With r2SCAN+rVV10, we obtain for Ba8Pt3P (space group R-3m) an exfoliation energy of 34.6 meV/Å², an exfoliation energy of 211 meV/atom, an exfoliation energy from a better stacking of 34.9 meV/Å², a layer states at Fermi level of 1.23 per eV per atom and a layer work function of 2.60 eV. Calculations on Na$_2$Pd(OH)$_6$ (space group P$\bar{3}$, #147) with r2SCAN+rVV10 yield an exfoliation energy of 33.8 meV/Å², an exfoliation energy of 64 meV/atom, a layer ionisation energy of 5.74 eV, a layer electron affinity of 2.72 eV and a layer thickness between outermost nuclei of 3.63 Å. With r2SCAN+rVV10, we obtain for KIn$_2$TaCl$_8$ (space group P$\bar{1}$, #2) an exfoliation energy of 12.4 meV/Å², an exfoliation energy of 71 meV/atom and a layer ionisation energy of 5.90 eV. Calculations on CrHfTe$_4$ (space group P2/m, #10) with r2SCAN+rVV10 yield an exfoliation energy of 20.6 meV/Å², an exfoliation energy of 90 meV/atom, a layer states at Fermi level of 0.28 per eV per atom, a layer work function of 5.42 eV and a layer net moment of 2.68 μB per formula unit.